Computed values

## W2MoTe6, two-dimensional crystal
HSEsol results
ionization potential: 5.1 eV

## MoSeTe, sheet, +1.5% uniaxial strain in its plane, at right angles to a shortest lattice vector
DFT (PBEsol) results
remark: doubtful
ionization potential: 5.6 eV

## CaSn3O4, two-dimensional crystal
vdW-DF-cx results
remark: doubtful
ionization potential: 4.9 eV

## Hf3ZrSe4Te4, two-dimensional crystal
r2SCAN meta-GGA results
ionization potential: 4.9 eV

## HfPt3Se8, two-dimensional crystal, biaxial in-plane strain ε = +1.6%
optB86b-vdW results
ionization potential: 5.5 eV

## Sc2SSeTe, two-dimensional crystal
LAK results
remark: doubtful
ionization potential: 5.9 eV

## GeBi2Se2Te2, two-dimensional crystal, uniaxial ΔL/L0 = +2% along the in-plane direction orthogonal to a shortest lattice vector
r2SCAN meta-GGA results
remark: doubtful
ionization potential: 4.6 eV

## Sb2SeTe2, sheet, +1.5% biaxial strain in its plane
DFT (PBE) results
remark: doubtful
ionization potential: 5.5 eV

## Ti3SSe5, two-dimensional crystal, constrained to the Mo3SSe5 lattice
DFT (PBE) results
ionization potential: 5.6 eV

## W2MoS4Se2, two-dimensional crystal, biaxial in-plane strain ε = +4%
DFT (PBEsol) results
remark: doubtful
ionization potential: 5.7 eV

## In3GaSe4, sheet
HSE06@PBE results
remark: doubtful
ionization potential: 6.3 eV

## In3GaTe2Se2, sheet
HSE06 hybrid DFT results
remark: doubtful
ionization potential: 6.1 eV

## Pb3GeSSe2Te, two-dimensional crystal
DFT (PBE) results
remark: doubtful
ionization potential: 4.6 eV

## InGaTe2, sheet
r2SCAN meta-GGA results
remark: doubtful
ionization potential: 5.6 eV

## ZrMoS4, two-dimensional crystal, biaxial in-plane strain ε = +1.2%
DFT (PBE) results
ionization potential: 6.2 eV

## SnGeS2, two-dimensional crystal, constrained to the SnGeSe2 lattice
DFT-LDA results
ionization potential: 5.5 eV